BiSbSe3, sheet, +1.2% biaxial strain in its plane / PBE0@PBE / theoretical smallest direct gap: 1.821 eV
Lu2O3 (space group P-3m1), on the lattice of La2O3 / GGA-PBEsol / theoretical band gap: 2.59 eV; vs experiment: unstrained Lu2O3 (cubic, Ia-3): band gap 5.8 eV
Sn₂CO₂ (space group No. 119) / GGA-PBEsol (remark: doubtful: the gap is so narrow that the bands may be crossed or inverted) / theoretical smallest direct gap: 0.144 eV
Cs₂RbI₃ (space group No. 139), uniaxially strained by +1.5% along [001] / HSE06@PBE / theoretical smallest direct gap: 4.833 eV
NaLaZr₂O₆ (space group No. 44), +3.6% biaxial strain in (001), no Poisson relaxation / SevenNet-0 (machine-learned potential) / lowest optical phonon at the zone centre (negative if imaginary): -63.58 cm⁻¹
InScO₃ (space group No. 194) / GGA-PBE / theoretical band gap: 2.22 eV
ZrGeO₄ (space group No. 119), at p = 4 GPa / HSE06@PBE / theoretical smallest direct gap: 5.304 eV
ScGa2AlN4 (space group P3m1), +2.4% biaxial strain in the (0001) plane / r2SCAN meta-GGA / mean electron mass: 0.23 m_e
LaBiAl₂O₆ (space group No. 132), uniaxially strained by +1% along [100] / PET-OMat-S+D3(BJ) (machine-learned potential) / energy relative to the unstrained cell: 0.989 meV/atom / uniaxial stress, positive in tension: 2.888 GPa
ordered Ba₀.₅Sr₀.₅TiO₃ (space group No. 225) / GGA-PBEsol / Poisson's ratio (Hill average): 0.236 / longitudinal speed of sound in a polycrystal: 7.755 km/s / transverse speed of sound in a polycrystal: 4.559 km/s / elastic Debye temperature: 652.5 K
ordered Sn₀.₅Ge₂.₅N₄ (space group No. 166) / MACE-MPA-0 (machine-learned potential) / lowest optical phonon at the zone centre (negative if imaginary): 124.9 cm⁻¹
Rb₂NiTe₂ (space group No. 71), [100], [010] shear strain component = +4.5% / GGA-PBE (remark: without LO-TO splitting) / top optical phonon: 232 cm-1
Mn₂AuZn (space group No. 123) / WC / density of states within about 0.4 eV of the Fermi level: 0.678 states/eV per atom / largest spin moment on one atom: 3.603 μB
CaTiO₃ (space group No. 99) / GW (G₀W₀@PBE) / theoretical smallest direct gap: 4.715 eV; vs experiment: CaTiO3 (orthorhombic perovskite, Pnma): smallest direct gap 3.5 eV (Gamma-Gamma, approximate)
AlB2-type VB2 (space group P6/mmm) / GGA-PBEsol / elastic constant C13: 133.3 GPa / elastic constant C33: 511.0 GPa / elastic constant C44: 243.1 GPa / Poisson's ratio (Hill average): 0.166 / longitudinal speed of sound in a polycrystal: 11.07 km/s / transverse speed of sound in a polycrystal: 7.008 km/s
Ba2AgSb (space group Fm-3m), +3% biaxial strain in the (001) plane, other dimensions held / optB88-vdW / lowest optical phonon at the zone centre (negative if imaginary): 55.90 cm⁻¹